DFT (PBEsol) run on Al2NiPt (100) (space group No. 4), 4.7-Å-thick slab finished: avg. NN distance rNN = 2.429 Å, vertical distance between the film's topmost and bottommost nuclei = 3.015 Å, minimum interatomic distance = 2.419 Å
DFT (PBE) run on ZnSnO3 (zinc metastannate) (space group No. 12), (001) facet, 12.0-Å-thick slab finished: avg. NN distance rNN = 1.974 Å, vertical distance between the film's topmost and bottommost nuclei = 10.74 Å, minimum interatomic distance = 1.896 Å
DFT (PBEsol) run on Sc3Al (space group Pm-3m), (111) surface, 10.1 Å film finished: avg. NN distance rNN = 3.011 Å, vertical distance between the film's topmost and bottommost nuclei = 7.641 Å, minimum interatomic distance = 2.975 Å
DFT (PBE) run on Ba2TiO4 (barium orthotitanate) (space group No. 139), (001) facet, 6.7-Å-thick slab finished: avg. NN distance rNN = 2.219 Å, vertical distance between the film's topmost and bottommost nuclei = 3.929 Å, minimum interatomic distance = 1.964 Å
DFT (PBE) run on chalcopyrite copper indium sulfide (110), 3.9-Å-thick slab finished: avg. NN distance rNN = 2.322 Å, vertical distance between the film's topmost and bottommost nuclei = 2.528 Å, minimum interatomic distance = 2.220 Å
r2SCAN meta-GGA run on Cd3SeS2 (100) (space group No. 44), 8.4-Å-thick slab finished: avg. NN distance rNN = 2.508 Å, vertical distance between the film's topmost and bottommost nuclei = 6.915 Å, minimum interatomic distance = 2.468 Å
DFT (PBEsol) run on GeSb2Te4 (GST124) (space group No. 166), (10-11) facet, 3.7-Å-thick slab finished: avg. NN distance rNN = 2.880 Å, vertical distance between the film's topmost and bottommost nuclei = 3.943 Å, minimum interatomic distance = 2.834 Å
DFT (PBEsol) run on TiHfSi4 (010) (space group No. 38), 3.6-Å-thick slab finished: avg. NN distance rNN = 2.440 Å, vertical distance between the film's topmost and bottommost nuclei = 2.769 Å, minimum interatomic distance = 2.362 Å
DFT (PBEsol) run on YNbO4 (yttrium niobate) (space group No. 13), (001) facet, 7.9-Å-thick slab finished: avg. NN distance rNN = 1.933 Å, vertical distance between the film's topmost and bottommost nuclei = 7.204 Å, minimum interatomic distance = 1.832 Å
PBE+D3(BJ) run on WNbSe4 (space group No. 8), nanosheet, 2L finished: avg. NN distance rNN = 2.548 Å, out-of-plane distance between the outermost atoms = 9.721 Å, avg. interlayer spacing = 6.262 Å
DFT (PBEsol) run on Ga3As2Sb (space group I-4m2), (100) surface, 4.1 Å film finished: avg. NN distance rNN = 2.439 Å, minimum interatomic distance = 2.392 Å
r2SCAN+D3(BJ) run on Pt2SSe3 (space group P2/m), sheet, 1 layer finished: avg. NN distance rNN = 2.455 Å, out-of-plane distance between the outermost atoms = 2.822 Å, a-axis lattice constant = 3.644 Å, unit-cell edge length b = 12.62 Å
DFT (PBE) run on GeSi4C (space group Cm), (010) surface, 7.2 Å film finished: avg. NN distance rNN = 2.033 Å, vertical distance between the film's topmost and bottommost nuclei = 6.039 Å, minimum interatomic distance = 1.802 Å
DFT (PBEsol) run on Fe (iron), (110)-oriented film, thickness ≈ 14 Å, Ru substituted for the outermost Fe finished: avg. NN distance rNN = 2.425 Å, out-of-plane distance between the outermost atoms = 12.19 Å, minimum distance d_min from a substitution site to any atom in the rest of the slab = 2.529 Å
DFT (PBEsol) run on ZrSi2-type hafnium disilicide (001), 3.6-Å-thick slab finished: avg. NN distance rNN = 2.498 Å, vertical distance between the film's topmost and bottommost nuclei = 2.119 Å, minimum interatomic distance = 2.382 Å
r2SCAN meta-GGA run on tetragonal tungsten trioxide (100) (space group No. 130), 5.2-Å-thick slab finished: avg. NN distance rNN = 1.754 Å, vertical distance between the film's topmost and bottommost nuclei = 4.843 Å, minimum interatomic distance = 1.695 Å